Computed values

Within HSE06, BaCo2F6 (space group No. 162) (+0.8% uniaxial strain along [11-20]) is found to have a calculated band gap of 5.08 eV.
Ac2SH4 (space group No. 166) was studied in PBEsol, where its CBM effective mass equals 0.58 m₀.
Within r2SCAN, In2GaAlO6 (space group P-6m2) (+1.6% biaxial strain in the (0001) plane) is found to have a strain energy of 5.684 meV/atom and an average in-plane normal stress (+ tensile, − compressive) of 4.962 GPa.
Pd2GaAl2 (space group No. 164) was studied in TM, where its calculated band gap equals 0.00 eV.
Within PBEsol, Ca2PCl (space group No. 166) is found to have a CBM effective mass of 0.45 m₀.
HfSH2 (space group No. 31) (on the lattice of HfSeH2) was studied in AM05, where its calculated band gap equals 0.28 eV.
Within HSE06, TiPdZn2 (space group No. 44) is found to have an atomic volume of 14.7 Å³ per atom.
Within HSE06, SnGe (space group P3m1) (at 1.5 GPa) (remark: without LO-TO splitting) is found to have a highest phonon wavenumber at q = 0 (without LO–TO splitting) of 252 cm⁻¹.
La4PAsSb2 (space group No. 10) (-0.5% uniaxial strain along [001]) was studied in PBEsol, where its atomic volume equals 30.4 Å³ per atom.
AuPd2Sn (space group P3m1) was studied in PBEsol (remark: without LO-TO splitting), where its highest phonon wavenumber at q = 0 (without LO–TO splitting) equals 205 cm⁻¹.
HfTi2GeO8 (space group No. 65) was studied in PBEsol, where its formation enthalpy equals -2.83 eV atom⁻¹.
In3Ga2N5 (space group R3m) was studied in PBEsol, where its C44 equals 54.26 GPa, its VRH Poisson's ratio equals 0.312, its hardness (Vickers, empirical estimate) equals 9.716 GPa, its polycrystalline longitudinal elastic wave velocity v_l equals 5.946 km s⁻¹, its polycrystalline transverse sound velocity equals 3.110 km s⁻¹ and its θ_D from elastic constants equals 431.5 K.
Within r2SCAN, AlB2P3 (space group No. 156) (remark: without LO-TO splitting) is found to have a highest phonon wavenumber at q = 0 (without LO–TO splitting) of 761 cm⁻¹.
Within LDA, Zr3Pt2RhZn3 (space group P-62m) is found to have a DOS within ~0.2 eV of E_F of 0.703 states/eV per atom.
Within PBEsol, WVO4 (space group No. 44) is found to have a lowest ω_opt(Γ) (< 0 if imaginary) of 66.02 cm⁻¹.
Within PBEsol, Nb2O5 (niobium pentoxide) (space group No. 43) is found to have a nearest-neighbor distance averaged over all atoms of 1.794 angstrom, a b lattice parameter of 21.77 angstrom and a ⟨d_NN⟩ (Nb site, 4-fold coordination) of 1.856 angstrom.
FeAsSe (space group P21/c) was studied in HSE06, where its calculated min. direct gap equals 1.448 eV. Measurements on FeAsSe (P21/c) find a band gap of 0.6 eV (arsenopyrite type, ceramic, thermal gap, from data at 600-900 K, resistivity versus temperature).
BaSe3 (barium triselenide) (space group No. 12) was studied in rev-vdW-DF2 (remark: without LO-TO splitting), where its highest phonon wavenumber at q = 0 (without LO–TO splitting) equals 164 cm⁻¹.
Ga2TeSSe (space group No. 9) was studied in PET-OMat-S (machine-learned potential) (remark: doubtful: the cell and its end members may not have kept one structure), where its formation energy referenced to the I41md phases of Ga2S2Se and Ga2Te2Se equals -1.645 meV/atom.
CaIr2BP (space group No. 107) was studied in HSE06, where its atomic volume equals 15.4 Å³ per atom.
zincblende zinc selenide (+1.8% shear strain between [110] and [001]) was studied in HSEsol, where its calculated band gap equals 2.22 eV. As measured, ZnSe (F-43m) has a band gap of 2.7 eV (p-type).
Within AM05, MnCoPtAu (space group No. 47) (remark: not the ground state; doubtful: the run may have ended in a false, metastable or unconverged electronic or spin state) is found to have a magnetic moment of 0.41 μ_B/atom.
BeMg3S2Te2 (space group No. 160) was studied in SCAN (remark: doubtful: it includes the strain energy of another functional's geometry), where its formation enthalpy equals -1.14 eV atom⁻¹.
Ba2CoAl (space group No. 160) was studied in PET-OMat-S (machine-learned potential), where its formation enthalpy equals 0.01 eV atom⁻¹.
SiSn (space group No. 156) was studied in HISS, where its calculated band gap equals 0.00 eV.
Within AM05, NbRh2Pt (space group No. 123) is found to have a DOS within ~0.2 eV of E_F of 0.670 states/eV per atom and an average band velocity magnitude at E_F of 3.713 10⁵ m/s.
Within PBEsol, Au6P3Te2Se (space group Cm) is found to have an atomic volume of 19.9 Å³ per atom.
Within PBEsol, Ba2Sc2O5 (space group No. 12) is found to have an atomic volume of 16.1 Å³ per atom.
Within r²SCAN-L, Mo2Co3Ag (space group No. 187) is found to have a DOS within ~0.2 eV of E_F of 0.963 states/eV per atom, a spin polarization near E_F of -22.47 % and a maximum site-projected spin moment of 1.345 μB.
InB3P4 (space group P-4m2) was studied in GFN1-xTB (tight binding) (remark: without LO-TO splitting), where its highest phonon wavenumber at q = 0 (without LO–TO splitting) equals 707 cm⁻¹.
CaGe2AsP (space group P2/m) was studied in LDA, where its atomic volume equals 20.5 Å³ per atom.
Within HSE06, MgRhCu2 (space group No. 119) (remark: doubtful: it includes the strain energy of another functional's geometry) is found to have a formation enthalpy of -0.22 eV atom⁻¹.